Simulation summary

Q: What does DFT (r2SCAN) give for trigonal PtNa2F6 (P321)?
A: The peak center of the strongest Raman line is 591 1/cm, the area fraction of the most intense Raman line in per cent is 28, the scattering efficiency of the strongest Raman line is 72 ×10⁻⁹ per cm per sr, the total Raman efficiency S_tot is 260 ×10⁻⁹ per cm per sr and the isotropic average of the electronic dielectric tensor is 2.16.

Task: estimate the DFT (r2SCAN) result for AuIn2 (Fm-3m).
Answer: peak center of the strongest Raman line 115 1/cm

Q: What does DFT (r2SCAN) give for trigonal AlGaAg2O4 (P-3m1)?
A: The peak center of the strongest Raman line is 688 1/cm, the area fraction of the most intense Raman line in per cent is 66, the scattering efficiency of the strongest Raman line is 270 ×10⁻⁹ per cm per sr, the total Raman efficiency S_tot is 400 ×10⁻⁹ per cm per sr and the isotropic average of the electronic dielectric tensor is 5.44.

Q: What does DFT (r2SCAN) give for Sr4Al6O12Te (I-43m)?
A: The peak center of the strongest Raman line is 73 1/cm, the area fraction of the most intense Raman line in per cent is 55, the scattering efficiency of the strongest Raman line is 160 ×10⁻⁹ per cm per sr, the total Raman efficiency S_tot is 290 ×10⁻⁹ per cm per sr and the isotropic average of the electronic dielectric tensor is 2.92.

Q: What does r2SCAN+rVV10 and r2SCAN give for VOF3 (P21/c)?
A: The peak center of the strongest Raman line is 1124 1/cm, the area fraction of the most intense Raman line in per cent is 21, the scattering efficiency of the strongest Raman line is 110 ×10⁻⁹ per cm per sr, the total Raman efficiency S_tot is 530 ×10⁻⁹ per cm per sr and the isotropic average of the electronic dielectric tensor is 2.62.

Task: estimate the r2SCAN+rVV10 and r2SCAN result for CdZnTeSe (Cc).
Answer: peak center of the strongest Raman line 59 1/cm, area fraction of the most intense Raman line in per cent 33, scattering efficiency of the strongest Raman line 330 ×10⁻⁹ per cm per sr, total Raman efficiency S_tot 1000 ×10⁻⁹ per cm per sr and isotropic average of the electronic dielectric tensor 7.17

Q: What does DFT (r2SCAN) give for distorted perovskite HfSrS3?
A: The peak center of the strongest Raman line is 167 1/cm, the area fraction of the most intense Raman line in per cent is 21, the scattering efficiency of the strongest Raman line is 390 ×10⁻⁹ per cm per sr, the total Raman efficiency S_tot is 1900 ×10⁻⁹ per cm per sr and the isotropic average of the electronic dielectric tensor is 7.33.

Q: What does r2SCAN+rVV10 and r2SCAN give for tetragonal Ca2Sr2As2O (I4/mmm)?
A: The peak center of the strongest Raman line is 124 1/cm, the area fraction of the most intense Raman line in per cent is 82, the scattering efficiency of the strongest Raman line is 320 ×10⁻⁹ per cm per sr, the total Raman efficiency S_tot is 390 ×10⁻⁹ per cm per sr and the isotropic average of the electronic dielectric tensor is 6.77.

Task: estimate the r2SCAN+rVV10 and r2SCAN result for Ba4SbAsO (I4mm).
Answer: peak center of the strongest Raman line 79 1/cm, area fraction of the most intense Raman line in per cent 39, scattering efficiency of the strongest Raman line 930 ×10⁻⁹ per cm per sr, total Raman efficiency S_tot 2400 ×10⁻⁹ per cm per sr and isotropic average of the electronic dielectric tensor 7.72

Q: What does DFT (r2SCAN) give for monoclinic Bi10O24Se3 (C2)?
A: The peak center of the strongest Raman line is 822 1/cm, the area fraction of the most intense Raman line in per cent is 12, the scattering efficiency of the strongest Raman line is 250 ×10⁻⁹ per cm per sr, the total Raman efficiency S_tot is 2200 ×10⁻⁹ per cm per sr and the isotropic average of the electronic dielectric tensor is 4.75.

Task: estimate the DFT (r2SCAN) result for tetragonal GaMg2AgS4 (I-42m).
Answer: peak center of the strongest Raman line 252 1/cm, area fraction of the most intense Raman line in per cent 25, scattering efficiency of the strongest Raman line 270 ×10⁻⁹ per cm per sr, total Raman efficiency S_tot 1100 ×10⁻⁹ per cm per sr and isotropic average of the electronic dielectric tensor 4.77

Q: What does r2SCAN+rVV10 and r2SCAN give for rhombohedral TaAg3Se3S (R3m)?
A: The peak center of the strongest Raman line is 236 1/cm, the area fraction of the most intense Raman line in per cent is 25, the scattering efficiency of the strongest Raman line is 640 ×10⁻⁹ per cm per sr, the total Raman efficiency S_tot is 2500 ×10⁻⁹ per cm per sr and the isotropic average of the electronic dielectric tensor is 5.05.